Computed values

* BaNi2Cd (space group R-3m): PET-OMat-S (machine-learned potential) volume per atom 24 Å3/atom
* WPd2Ag (space group P4/mmm): MACE-MPA-0 (machine-learned potential) bulk modulus K 159 GPa